HSE06 gives substitutional silicon on the zinc site in ZnInGaO4 in R3m (remark: a further charge may be stable) a highest stable charge q of 2 e and a minimum stable charge state of 0.00 e. DD-RSH-CAM predicts that substitutional magnesium on the gallium site in CuAu-I GaAlAs2 (an ordered alloy) (remark: this method missed its lab check) has a highest stable charge q of 0.00 e and a minimum stable charge state of -1 e. DD-RSH-CAM predicts that substitutional oxygen on the selenium site in α-GeSe (remark: a charge may not be stable; a further charge may be stable) has a highest stable charge q of 0.00 e and a minimum stable charge state of -2 e. r2SCAN+rVV10 with HSE06 band edges predicts that substitutional silver on the indium site in zincblende InAs (remark: a further charge may be stable; this method missed its lab check) has a highest stable charge q of 0.00 e and a minimum stable charge state of -1 e. r2SCAN with HSE06 band edges gives substitutional titanium on the hafnium site in hafnon (HfSiO4) (remark: this method missed its lab check) a highest stable charge q of 0.00 e and a minimum stable charge state of -2 e. dielectric-dependent range-separated hybrid r2SCAN predicts that Zr adsorbed on free-standing monolayer 1T-ZrS2 (remark: a further charge may be stable) has a highest accessible stable charge state q of 2 e and a lowest stable charge state of -2 e. HSE06 predicts that substitutional molybdenum on the germanium site in GeSi3 in P-4m2 (an ordered alloy) (remark: a charge may not be stable; this method missed its lab check) has a highest stable charge q of 0.00 e and a minimum stable charge state of -1 e. r2SCAN with HSE06 band edges predicts that Na on B's site in zinc-blende BP in F-43m (remark: a charge may not be stable) has a highest stable charge q of 2 e and a minimum stable charge state of -2 e. DD-RSH-CAM gives substitutional lanthanum on the hafnium site in o-HfO2 in Pca2_1 (remark: the carriers may be the host's own; a charge may not be stable; this method missed its lab check) a highest stable charge q of 1 e. dielectric-dependent range-separated hybrid r2SCAN gives an adsorbed chlorine atom on freestanding single-layer arsenene (β phase) a highest accessible stable charge state q of 1 e and a lowest stable charge state of -1 e. DD-RSH-CAM gives substitutional iron on the hafnium site in HfZrO4 in Cmmm (remark: this method missed its lab check) a highest stable charge q of 2 e and a minimum stable charge state of -2 e. DD-RSH-CAM predicts that Y on Ca's site in CaF2 in Fm-3m (remark: a lower state may be missing; a further charge may be stable; this method missed its lab check) has a highest stable charge q of 1 e and a minimum stable charge state of -1 e. DD-RSH-CAM predicts that substitutional silver on the indium site in InAl7N8 in Cm (an ordered alloy) has a highest stable charge q of 1 e and a minimum stable charge state of -2 e. DD-RSH-CAM predicts that Br on Se's site in wurtzite CdSe in P63mc (remark: this method missed its lab check) has a highest stable charge q of 1 e and a minimum stable charge state of 0.00 e. DD-RSH-CAM predicts that substitutional silver on the tin site in rutile SnO2 has a highest stable charge q of 1 e and a minimum stable charge state of -2 e. r2SCAN with HSE06 band edges gives interstitial silicon in Y3Al5O12 garnet (remark: a further charge may be stable; a lower state may be missing) a highest stable charge q of 4 e and a minimum stable charge state of 0.00 e. DD-RSH-CAM predicts that substitutional lanthanum on the zirconium site in baddeleyite (ZrO2) (remark: this method missed its lab check) has a highest stable charge q of 1 e and a minimum stable charge state of -1 e. r2SCAN with HSE06 band edges gives substitutional silicon on the selenium site in zincblende ZnSe (remark: a further charge may be stable; a charge may not be stable) a highest stable charge q of 4 e. DD-RSH-CAM predicts that substitutional barium on the silicon site in zincblende SiC has a highest stable charge q of 2 e and a minimum stable charge state of -1 e. HSE06 predicts that substitutional iron on the indium site in zincblende InSb in F-43m (remark: a further charge may be stable; this method missed its lab check) has a highest stable charge q of 0.00 e and a minimum stable charge state of -1 e. HSE06 predicts that interstitial tantalum in rhombohedral InSe (remark: a lower state may be missing; a charge may not be stable; a further charge may be stable; this method missed its lab check) has a highest stable charge q of 3 e. DD-RSH-CAM gives Mg on W's site in 2H-WSe2 in P63/mmc a highest stable charge q of 0.00 e and a minimum stable charge state of -2 e. HSE06 gives Br on Si's site in diamond cubic Si in Fd-3m (remark: a charge may not be stable) a highest stable charge q of 2 e. r2SCAN+rVV10 with HSE06 band edges gives substitutional chromium on the indium site in In3AlAs4 in P-43m (an ordered alloy) (remark: this method missed its lab check) a highest stable charge q of 1 e and a minimum stable charge state of -1 e. HSE06 predicts that substitutional chromium on the silicon site in zincblende GeSi (remark: this method missed its lab check) has a highest stable charge q of 0.00 e and a minimum stable charge state of -1 e. HSE06 gives substitutional calcium on the molybdenum site in 2H-MoS2 (remark: a further charge may be stable) a highest stable charge q of 0.00 e. r2SCAN+rVV10 with HSE06 band edges predicts that Cr on B's site in h-BN in P63/mmc (remark: this method missed its lab check) has a highest stable charge q of 1 e. DD-RSH-CAM predicts that interstitial oxygen in alpha-Si3N4 (remark: a lower state may be missing; a charge may not be stable; a further charge may be stable; this method missed its lab check) has a highest stable charge q of 1 e. DD-RSH-CAM predicts that substitutional cerium on the indium site in w-InN (remark: a further charge may be stable; this method missed its lab check) has a highest stable charge q of 1 e and a minimum stable charge state of 0.00 e. HSE06 gives interstitial As in FeSi-type RuSi in P213 (remark: a lower state may be missing; the guest may have taken a host atom's site; this method missed its lab check) a highest stable charge q of 1 e and a minimum stable charge state of 0.00 e. r2SCAN with HSE06 band edges predicts that Ba on Y's site in cubic Y2O3 in Ia-3 (on the 8a site with 6 O neighbours at a mean 2.28 Å) (remark: a further charge may be stable; this method missed its lab check) has a highest stable charge q of 0.00 e and a minimum stable charge state of -1 e. r2SCAN with HSE06 band edges gives substitutional chlorine in Ge-I (remark: a further charge may be stable; this method missed its lab check) a highest stable charge q of 1 e and a minimum stable charge state of -1 e.